Calculated properties

Within r2SCAN, rhombohedral strontium nitride hydride (Sr2NH) (R-3m, no. 166) is found to have an rms thermal displacement of Sr atoms parallel to c at 298 K of 0.094 Å, a Sr RMS displacement ⊥ c at 298 K of 0.090 Å, an rms thermal displacement of N atoms parallel to c at 298 K of 0.110 Å, a N RMS displacement ⊥ c at 298 K of 0.091 Å, an rms thermal displacement of H atoms parallel to c at 298 K of 0.172 Å and a H RMS displacement ⊥ c at 298 K of 0.191 Å.